## rhombohedral ZrCo3B2 [R-3m], point defect Y_Zr (site 1 of 2), 1/6 substitution
r2SCAN+rVV10+SOC results
substitution energy: 0.82 eV

## ZrAuCu2Ni2 [Imm2]
r2SCAN meta-GGA results
mean distance from Ni to its 6 nearest neighbours: 2.425 Å

## W4MoSi10 [C2/m]
PBEsol+DMFT results
largest lasting moment of a d shell in the paramagnet: 0.000 μB
largest instantaneous moment of a d shell: 1.664 μB
mass enhancement of the quasiparticles: 1.009

## tetragonal LaCuGa3 [I4mm], (100) face, 4.2 Å thick film
MACE-MPA-0 (machine-learned potential) results
surface energy: 0.96 J/m2

## trigonal CsVS2O8 [P-3], neutral point defect Vac_O (2-fold site), 36 atoms per supercell
r2SCAN meta-GGA results
calculated widest gap near the Fermi level: 1.094 eV
calculated gap between filled and empty levels: 0.587 eV

## PtSeO3 [P21/m]
r2SCAN+rVV10 results
electron effective mass: 1.42 m_e

## orthorhombic Sr2Au3Ga [Pmm2]
DFT (PBEsol) results
density of states within about 0.4 eV of the Fermi level: 0.517 states/eV per atom
shear modulus (Hill average): 18.56 GPa
Young's modulus (Hill average): 50.09 GPa
Poisson's ratio (Hill average): 0.349
longitudinal speed of sound in a polycrystal: 2.906 km/s
transverse speed of sound in a polycrystal: 1.398 km/s

## In2Ga5As6Sb [Cm], neutral H interstitial, 42-atom cell
DFT (PBEsol) results
largest shift of a host atom: 0.503 Å

## monoclinic SnSSe [C2/c], two-dimensional (2D) nanosheet, 2 layers thick
HSE06+D3 results
calculated smallest direct gap: 2.017 eV

## orthorhombic Sr2Ca2FePtO8 [Amm2]
CHGNet 0.3.0 (machine-learned potential) results
remark: doubtful: the cell and its end members may not have kept one structure
energy of mixing from Sr4FePtO8 and Ca4FePtO8 in the Cmmm structure: 7.635 meV/atom

## hexagonal Hf3Ti2In3 [P63/mcm], point defect Mg_In, 16.7% Mg substitution
GAM results
density of states within about 0.4 eV of the Fermi level: 1.187 states/eV per atom

## tetragonal MgSc2Au2 [P4/mbm], (100) face, 15.3 Å thick film
DFT (PBEsol) results
work function: 3.53 eV

## TiAuAl, (11-20)-oriented slab, ~11 Å thick, outermost Al replaced by In
v2-sregTM results
density of states within about 0.2 eV of the Fermi level: 1.006 states/eV per atom

## orthorhombic Au3Sb2 [Ibam], point defect Sn_Sb, 1/12 substitution
DFT (PBEsol) results
substitution energy: -0.32 eV

## Cu4Al [P21/m], (010) surface, 8.3 Å film
DFT-LDA results
density of states within about 0.2 eV of the Fermi level: 0.340 states/eV per atom

## orthorhombic BaPtZn3 [Cmc21], (010) face, 6.0 Å thick film
r2SCAN+SOC results
density of states within about 0.2 eV of the Fermi level: 0.546 states/eV per atom

## cubic MnCu2Ga [Fm-3m], (110) face, 6.2 Å thick film
r2SCAN meta-GGA results
density of states within about 0.2 eV of the Fermi level: 0.351 states/eV per atom
largest spin moment on one atom: 4.070 μB

## rhombohedral GST124 (GeSb2Te4) [R3m], vanadium substituting for Sb (site 2 of 2), 1/8 substitution
rVV10 results
remark: doubtful: the moment doesn't fit the electron count, so bands are partly filled on this k-mesh
net spin moment of the cell: 2.151 μB
largest spin moment on one atom: 2.247 μB

## ScCu4In3O8 [P2/m], neutral In vacancy (site 2 of 3), 32-atom cell, from the pure elements
DFT (PBEsol) results
formation energy: 5.93 eV

## orthorhombic CdZn2STe2 [C222]
optPBE-vdW results
calculated band gap: 0.00 eV

## tetragonal CrRu5Al4 [P4/mmm], (110) face, 6.3 Å thick film
SevenNet-l3i5 (machine-learned potential) results
surface energy: 2.37 J/m2

## hexagonal LaCo2 [P6/mmm]
PBEsol+DMFT results
largest lasting moment of a d shell in the paramagnet: 0.520 μB
largest instantaneous moment of a d shell: 1.517 μB

## Zn5HgSe4Te2 [P31m]
MACE-MPA-0 (machine-learned potential) results
highest zone-centre vibration of the computed cell: 198.8 cm⁻¹
energy of mixing from Hg3Se2Te and Zn3Se2Te in the P31m structure: 3.744 meV/atom

## monoclinic Ti2Pt3Zn [C2/m], (100) face, 12.3 Å thick film
DFT-LDA results
density of states within about 0.2 eV of the Fermi level: 0.792 states/eV per atom
largest spin moment on one atom: 0.001 μB